According to r²SCAN with independent particles and HSE06's gap, where absorption reaches 1 per μm, mercury tungsten oxide (Hg2WO4) in P2_1/c, No. 14 (remark: by direct transitions alone, 0.18 eV above the indirect gap) has a photon energy at which the absorption coefficient reaches 1 μm⁻¹ of 3.77 eV.
According to r²SCAN, Sr2SiB2O7 in P2_1, No. 4 (treated as non-magnetic) has a volume of 11.1 Å³ per atom.
At the r²SCAN level, CdGaAsS in Pmm2, No. 25 shows a formation energy from the elements of -0.61 eV/atom.
According to r²SCAN+rVV10, LiBi3 intermetallic in P4/mmm, No. 123 has a volume of 28.6 Å³ per atom.
At the HSE06 level, CaOs2O6 in P42/mnm shows a theoretical E_g (direct) of 1.72 eV and a theoretical band-gap energy (incl. SOC) of 1.35 eV.
According to Boltzmann transport at a constant relaxation time (r²SCAN's bands fitted to HSE06's, with spin-orbit coupling), delafossite CuAlO2 in R-3m, No. 166 (temperature: 600, bands: hse06, doping: 21) has a S (p-type, 10²¹ cm⁻³, 600 K, constant τ) of 267 μV/K, a conductivity mass for p-type doping of 10²¹ cm⁻³ at 600 K of 2.12 mₑ, a N_v*K* (p = 10²¹ cm⁻³, T = 600 K) of 7.9, a maximum p-type power factor at 600 K (τ = 10 fs) of 94.8 μW/(cm K²), a best-axis power factor S²σ at optimal hole doping at 600 K for a relaxation time of 10 fs of 130.2 μW/(cm K²) and a p-type power factor anisotropy at 600 K (best-axis peak over worst-axis value at the same doping) of 5.3.
At the Boltzmann equation in PET-MAD, on a structure that the potential relaxed and DFT didn't level, cesium zinc gold telluride (CsZnAuTe2) in Cmme, No. 67 (temperature: 300) shows an average lattice thermal conductivity at room temperature from the Boltzmann transport equation with a machine-learned potential of 0.43 W/(m K), a maximum directional lattice thermal conductivity κ_lat at room temperature (BTE with MLIP force constants) of 0.56 W/(m K), a lattice thermal conductivity along the least conductive direction at room temperature (BTE, machine-learned potential) of 0.25 W/(m K), a max-to-min anisotropy ratio of the phonon thermal conductivity at room temperature from BTE calculations with a machine-learned force field of 2.24, an average lattice thermal conductivity without isotope scattering at room temperature from the Boltzmann transport equation with a machine-learned interatomic potential of 0.43 W/(m K) and an average phonon broadening relative to mode frequency at room temperature from the BTE with a machine-learning force field of 6.86 %.
According to r²SCAN, ZnB4P4 in R-3m, No. 166 has a magnetic moment per atom of 0.00 Bohr magnetons per atom.